We ran HSE on tetragonal Ca2H2Te (I4/mmm) and found that its calculated smallest direct band-gap energy Eg,dir is 2.57 eV, its calculated energy gap including spin-orbit interaction is 1.82 eV and its calculated direct band gap with SOC is 2.29 eV.